Computed values

Within r²SCAN, migration of the Si_Al–V_Al pair in theta-aluminum oxide (path: the lowest for long-range travel along one line, charge -2) (remark: a rival form or path lies close; not checked against measurements) is found to have a migration volume (positive if pressure raises the barrier) of 1.4 Å³, a slope of the migration barrier with tensile biaxial strain in the (001) plane of -166 meV/% and a slope of the migration barrier with tensile strain under uniaxial stress along [100] of 53 meV/%.

F migration by the interstitial mechanism in wurtzite GaN (P63mc) (path: the lowest for long-range travel along one line, charge -1) was studied in r²SCAN (remark: a rival form or path lies close; not checked against measurements), where its migration volume (positive if pressure raises the barrier) equals 2.4 Å³, its slope of the migration barrier with tensile biaxial strain in the (001) plane equals -233 meV/% and its slope of the migration barrier with tensile strain under uniaxial stress along [100] equals -79 meV/%.

Within r²SCAN, carbon hopping between interstitial positions in aluminum nitride (path: the lowest for long-range travel within one plane, charge +2) (remark: a rival form or path lies close; not checked against measurements) is found to have a migration volume (positive if pressure raises the barrier) of -4.0 Å³, a slope of the migration barrier with tensile biaxial strain in the (001) plane of 134 meV/%, a slope of the migration barrier with tensile strain under uniaxial stress along [100] (minimum over orientations) of -23 meV/% and a slope of the migration barrier with tensile strain under uniaxial stress along [100] (maximum over orientations) of 132 meV/%.

Within r²SCAN, migration of the Ge_Zr–V_Zr pair in monoclinic zirconium dioxide (path: the lowest for long-range travel along one line, charge -4) (remark: a rival form or path lies close; not checked against measurements) is found to have a migration volume (positive if pressure raises the barrier) of -3.6 Å³, a slope of the migration barrier with tensile biaxial strain in the (001) plane of 232 meV/% and a slope of the migration barrier with tensile strain under uniaxial stress along [100] of 120 meV/%.